pseudowollastonite-type strontium germanate [C2/c, no. 15], interstitial P atom by the study of a defect (r2SCAN, against HSE06's band edges) => E_f(defect) at E_F = (E_V + E_C)/2 for the most favorable chemical potentials 4.34 eV, interstitial formation energy at mid-gap (elemental reference) 1.29 eV
orthorhombic bismuth niobate, interstitial Na atom by the study of a defect (r2SCAN, against HSE06's band edges) => E_f(defect) at E_F = (E_V + E_C)/2 for the most favorable chemical potentials 1.38 eV, interstitial formation energy at mid-gap (elemental reference) -0.74 eV